Hf2TiCN2 [#44], (010) facet, 4.5-Å-thick slab; DFT (PBE); work function: 2.6 eV
HfTiGe2Si2 [C2], (100) surface, 6.5 Å film; DFT (PBEsol); work function: 4.2 eV